crystal & space group & method & incompressibility [GPa] \\
\hline
cubic NiAs$_{2}$ & - & r²SCAN & 127 \\
CdZnMo$_{3}$O$_{8}$ & P6$_{3}$mc & r²SCAN+U & 173 \\
CsTlAg$_{2}$Mn$_{6}$Te$_{8}$ & Pmc2$_{1}$ & r²SCAN+rVV10 & 19 \\
ZnAu$_{2}$GeS$_{4}$ & P$\bar{4}$ & r²SCAN & 9 \\
Nb$_{4}$C$_{3}$O$_{2}$ & Cm & r²SCAN & 206 \\
PrNiGe & Pnma & r²SCAN & 70 \\
Y$_{4}$Sb$_{3}$Te$_{3}$ & P4mm & r²SCAN+rVV10 & 48 \\
SrSn$_{2}$Sb$_{2}$ & R$\bar{3}$m & r²SCAN+rVV10 & 41 \\
HgNpO4 & Cmmm & r²SCAN+U & 69 \\
Mn$_{2}$Al$_{2}$HfON$_{4}$ & R$\bar{3}$m & r²SCAN & 190 \\
ordered In$_{0.25}$Al$_{0.75}$N & P$\bar{4}$3m & r²SCAN & 190 \\
Sr$_{8}$Mg$_{2}$NiPt & Imm2 & r²SCAN & 22 \\